{"formula": "CsRb3Ir2Cl2Br10", "sg": "Pmm2", "xc": "PET-OMat-S (machine-learned potential)", "G_Hill [GPa]": 4.50, "polycrystalline Young's modulus (Hill) [GPa]": 11.71, "Γ-point frequency of the computational cell's topmost phonon branch [cm-1]": 290.9, "mixing energy relative to Cs2IrClBr5 and Rb2IrClBr5 in the I4mm structure [meV atom⁻¹]": 0.956, "ν (Hill average)": 0.300, "polycrystalline longitudinal sound velocity [km/s]": 1.880}
{"formula": "Ca4YSe5", "sg": "I4/mmm", "xc": "PET-MAD-S 1.6 (machine-learned potential)", "G_Hill [GPa]": 34.92, "polycrystalline Young's modulus (Hill) [GPa]": 85.97, "elastic stiffness c11 [GPa]": 98.73, "elastic stiffness c12 [GPa]": 45.36, "elastic stiffness c13 [GPa]": 18.26, "elastic stiffness c33 [GPa]": 118.5}
{"formula": "K2HfHF5", "sg": "Amm2", "xc": "SevenNet-l3i5 (machine-learned potential)", "G_Hill [GPa]": 22.69, "polycrystalline Young's modulus (Hill) [GPa]": 58.61, "Γ-point frequency of the computational cell's topmost phonon branch [cm-1]": 1364, "ν (Hill average)": 0.291, "polycrystalline longitudinal sound velocity [km/s]": 4.115, "polycrystalline shear wave velocity [km/s]": 2.233}
{"formula": "Pd5Pt7Al4", "sg": "Amm2", "xc": "EAM (force field)", "remark": "doubtful", "G_Hill [GPa]": 58.13, "polycrystalline Young's modulus (Hill) [GPa]": 160.5, "Γ-point frequency of the computational cell's topmost phonon branch [cm-1]": 302.3, "mixing energy relative to Pt3Al and Pd3Al in the P4/mbm structure [meV atom⁻¹]": 20.31, "ν (Hill average)": 0.380, "polycrystalline longitudinal sound velocity [km/s]": 4.645}
{"formula": "ZnSnO3 (zinc metastannate)", "sg": "R32", "xc": "DFT (PBEsol)", "G_Hill [GPa]": 56.16, "polycrystalline Young's modulus (Hill) [GPa]": 151.8, "elastic stiffness c11 [GPa]": 273.6, "elastic stiffness c12 [GPa]": 153.9}
{"formula": "MgAs2O6", "sg": "P-31m", "xc": "SevenNet-l3i5 (machine-learned potential)", "G_Hill [GPa]": 70.87, "polycrystalline Young's modulus (Hill) [GPa]": 180.4, "elastic stiffness c11 [GPa]": 309.0, "elastic stiffness c12 [GPa]": 126.7, "elastic stiffness c13 [GPa]": 54.00, "elastic stiffness c33 [GPa]": 177.7}
{"formula": "MoNiB2", "sg": "P21/m", "xc": "MACE-MPA-0 (machine-learned potential)", "G_Hill [GPa]": 112.2, "polycrystalline Young's modulus (Hill) [GPa]": 300.5, "ν (Hill average)": 0.339, "polycrystalline longitudinal sound velocity [km/s]": 7.624, "polycrystalline shear wave velocity [km/s]": 3.764, "Debye temperature derived from elastic moduli [K]": 599.5}
{"formula": "Ba2N2F", "sg": "C2/c", "xc": "PET-MAD-S 1.6 (machine-learned potential)", "G_Hill [GPa]": 11.87, "polycrystalline Young's modulus (Hill) [GPa]": 31.17, "ν (Hill average)": 0.312, "polycrystalline longitudinal sound velocity [km/s]": 2.949, "polycrystalline shear wave velocity [km/s]": 1.541, "Debye temperature derived from elastic moduli [K]": 185.0}
{"formula": "V3CrPt12", "sg": "Im-3m", "xc": "SevenNet-l3i5 (machine-learned potential)", "G_Hill [GPa]": 79.58, "polycrystalline Young's modulus (Hill) [GPa]": 213.3, "Γ-point frequency of the computational cell's topmost phonon branch [cm-1]": 199.2, "mixing energy relative to VPt3 and CrPt3 in the Pm-3m structure [meV atom⁻¹]": -6.305, "ν (Hill average)": 0.340, "polycrystalline longitudinal sound velocity [km/s]": 4.333}
{"formula": "Cs2K2Mg4Sb3As", "sg": "I4mm", "xc": "PET-MAD-S 1.6 (machine-learned potential)", "G_Hill [GPa]": 13.69, "polycrystalline Young's modulus (Hill) [GPa]": 33.45, "Γ-point frequency of the computational cell's topmost phonon branch [cm-1]": 291.9, "mixing energy relative to CsKMg2Sb2 and CsKMg2As2 in the P4mm structure [meV atom⁻¹]": 9.605, "ν (Hill average)": 0.222, "polycrystalline longitudinal sound velocity [km/s]": 3.226}
{"formula": "MnFeCo2", "sg": "P4/mmm", "xc": "PET-OMat-S (machine-learned potential)", "G_Hill [GPa]": 90.12, "polycrystalline Young's modulus (Hill) [GPa]": 227.5, "elastic stiffness c11 [GPa]": 295.7, "elastic stiffness c12 [GPa]": 67.21, "elastic stiffness c13 [GPa]": 117.5, "elastic stiffness c33 [GPa]": 238.0}
{"formula": "Y3Sc4N7", "sg": "I4mm", "xc": "SevenNet-l3i5+D3(BJ) (machine-learned potential)", "G_Hill [GPa]": 127.2, "polycrystalline Young's modulus (Hill) [GPa]": 309.5, "elastic stiffness c11 [GPa]": 348.2, "elastic stiffness c12 [GPa]": 102.4, "elastic stiffness c13 [GPa]": 93.14, "elastic stiffness c33 [GPa]": 367.7}